An O atom (bonded to 1 In and 3 Zn; 2.97 Å from the defect) at an O vacancy holding two H (charge +2; as one H on metal and a hydroxyl; the missing O was bonded to 4 Zn; nearest metals Zn at 1.9 Å, Zn at 2.0 Å, Zn at 2.2 Å, Zn at 2.4 Å and Zn at 2.7 Å) in a-InZnO (In:Zn = 1:5) was studied in HSE06 on r2SCAN geometries (remark: such values missed their lab check; a learned potential made the glass; the sign means little, as η is near 1), where its ¹⁷O C_Q equals -2.40 MHz.